DFT results

r²SCAN run on FeCo5 in P-3m1 finished: permittivity at 633 nm (ε1) = -2.6, permittivity at 633 nm (ε2) = 13
r²SCAN run on YScMgRu in P4mm finished: permittivity at 633 nm (ε1) = 1.0, permittivity at 633 nm (ε2) = 21
r²SCAN run on Sc8CO3N3 in R-3m finished: permittivity at 633 nm (ε1) = 0.84, permittivity at 633 nm (ε2) = 5.0
r²SCAN run on ScZr2Al in Cmcm finished: permittivity at 633 nm (ε1) = 0.32, permittivity at 633 nm (ε2) = 22
r²SCAN run on YIr2Al2 in I4/mmm finished: permittivity at 633 nm (ε1) = -3.9, permittivity at 633 nm (ε2) = 19
r²SCAN run on SrTaGe3 in P63/mmc finished: permittivity at 633 nm (ε1) = 4.5, permittivity at 633 nm (ε2) = 22
r²SCAN run on Hf3Ir3GaGe2 in P-62m finished: permittivity at 633 nm (ε1) = 8.4, permittivity at 633 nm (ε2) = 20
r²SCAN run on Zr3NiIrAuZn3 in P-6 finished: permittivity at 633 nm (ε1) = 4.9, permittivity at 633 nm (ε2) = 27
r²SCAN run on RhBi in Pnma finished: permittivity at 633 nm (ε1) = 1.4, permittivity at 633 nm (ε2) = 20
r²SCAN run on Zr2TaMo3 in R-3m finished: permittivity at 633 nm (ε1) = 1.6, permittivity at 633 nm (ε2) = 38
r2SCAN+rVV10 run on Ag3Po2Cl2 in C2/m finished: permittivity at 633 nm (ε1) = 8.2, permittivity at 633 nm (ε2) = 7.5
r²SCAN run on NbNi2Pd3 in Cmmm finished: permittivity at 633 nm (ε1) = 3.0, permittivity at 633 nm (ε2) = 32
r²SCAN run on Zr2GaSi in Amm2 finished: permittivity at 633 nm (ε1) = 6.2, permittivity at 633 nm (ε2) = 20
r²SCAN run on Ho2RhSi3 in P63/mmc finished: permittivity at 633 nm (ε1) = 3.4, permittivity at 633 nm (ε2) = 23
r²SCAN run on YNiPdSn in F-43m finished: permittivity at 633 nm (ε1) = -4.6, permittivity at 633 nm (ε2) = 17
r²SCAN run on Sr2MgZn3Si4 in P-4m2 finished: permittivity at 633 nm (ε1) = 11, permittivity at 633 nm (ε2) = 15
r²SCAN run on Au3GaBi2 in Imm2 finished: permittivity at 633 nm (ε1) = -23, permittivity at 633 nm (ε2) = 29
r2SCAN+U run on MnCr2IrO8 in Cmmm finished: permittivity at 633 nm (ε1) = 5.3, permittivity at 633 nm (ε2) = 6.3
r²SCAN run on NdRe2 in P63/mmc finished: permittivity at 633 nm (ε1) = -4.8, permittivity at 633 nm (ε2) = 29
r²SCAN run on LaBi2RuO8 in Cmmm finished: permittivity at 633 nm (ε1) = 5.2, permittivity at 633 nm (ε2) = 3.3
r²SCAN run on YPtSn3 in Cmmm finished: permittivity at 633 nm (ε1) = 2.9, permittivity at 633 nm (ε2) = 24
r²SCAN run on Zr2NbGe in P4/mmm finished: permittivity at 633 nm (ε1) = 4.1, permittivity at 633 nm (ε2) = 24
r²SCAN run on titanium in R-3m finished: permittivity at 633 nm (ε1) = -3.0, permittivity at 633 nm (ε2) = 25
r2SCAN+rVV10 run on Y5Te5S2 in C2/m finished: permittivity at 633 nm (ε1) = 8.4, permittivity at 633 nm (ε2) = 1.4